Computed values

## Mg2HfGa5 (P-1), neutral Hf vacancy, 32-atom cell, from the pure elements
r²SCAN results
remark: doubtful
formation energy: 1.76 eV

## RbCaH6N3 (C2/c), neutral H vacancy (site 2 of 3), 44-atom cell, from the pure elements
GGA-PBEsol results
formation energy: 2.49 eV

## intermetallic Sc₄RuCu₂Zn (R3̄m, no. 166), neutral Sc vacancy (V_Sc) (next to 4 Cu, 3 Ru, 6 Sc and 1 Zn), 32-atom simulation cell, with respect to the elemental phases
r²SCAN results
formation energy: 3.06 eV

## tantalum tungsten silicide TaWSi (Pnma, no. 62), neutral W vacancy (V_W), 24-atom simulation cell, with respect to the elemental phases
MACE-MPA-0 (machine-learned potential) results
formation energy: 1.66 eV

## Sc3Pd2Zn7 (C2/m), neutral Sc vacancy (15-fold site), 36-atom cell, from the pure elements
r²SCAN results
formation energy: 1.62 eV

## Zn₄S₂SeTe (I4̄, no. 82), neutral Li in an interstitial position (Liᵢ), 32-atom simulation cell, with respect to the elemental phases
r²SCAN results
formation energy: 0.99 eV

## K2BeGeTe4 (I-4), neutral Ge vacancy, 32-atom cell, from the pure elements
r2SCAN+rVV10 results
remark: doubtful: it includes the strain energy of another functional's geometry
formation energy: 1.90 eV

## intermetallic Y₂PdAuAl₄ (Amm2, no. 38), neutral Y on the Al site (Y_Al) (5-fold site), 32-atom simulation cell, with respect to the elemental phases
MS-PBEl results
remark: doubtful: it includes the strain energy of another functional's geometry
formation energy: 1.80 eV

## rubidium scandium indium chloride Rb₂ScInCl₆ (R3̄, no. 148), neutral H in an interstitial position (Hᵢ), 30-atom simulation cell, with respect to the elemental phases
AM05 results
remark: doubtful: it includes the strain energy of another functional's geometry
formation energy: 1.75 eV

## TiMo₃Ge₇Si (Pm, no. 6), neutral Ti on the Mo site (Ti_Mo) (site 3 of 3), 24-atom simulation cell, with respect to the elemental phases
MS-B86bl results
remark: doubtful: it includes the strain energy of another functional's geometry
formation energy: -0.21 eV

## zirconium titanium indium selenide Zr₃TiIn₃Se₈ (R3̄m, no. 166), neutral Ne in an interstitial position (Neᵢ), 30-atom simulation cell, with respect to the elemental phases
GGA-PBEsol results
formation energy: 0.13 eV

## KHO (P2₁/c, no. 14), neutral Cu in an interstitial position (Cuᵢ), 24-atom simulation cell, with respect to the elemental phases
WC results
formation energy: 3.99 eV